Calculated properties

Neutral O at an interstitial site in ordered Hf<sub>2.5</sub>Zr<sub>1.5</sub>N [C2/c] (40-atom cell, from the pure elements) was studied in DFT-PBEsol, where its formation energy equals -5.36 eV.

Neutral antisite Ga on the Rh sublattice in Sc-Rh-Zn-Ga compound Sc<sub>4</sub>RhZnGa<sub>2</sub> [R-3m] (32-atom cell, from the pure elements) was studied in r²SCAN+SOC, where its formation energy equals 0.65 eV.

Within PET-OMat-S (machine-learned potential), a neutral Tl vacancy (14-fold site) in Tl3FeCl5 [Fmmm] (36-atom cell, from the pure elements) is found to have a formation energy of 0.63 eV.

Neutral O at an interstitial site in zirconium titanium niobium nitride ZrTi<sub>4</sub>NbN<sub>6</sub> [P3m1] (48-atom cell, from the pure elements) was studied in GAM (remark: doubtful: it includes the strain energy of another functional's geometry), where its formation energy equals 1.97 eV.